{"compound": "SmPd2Al3", "space_group": "P6/mmm", "method": "r2SCAN", "K0 [GPa]": 121}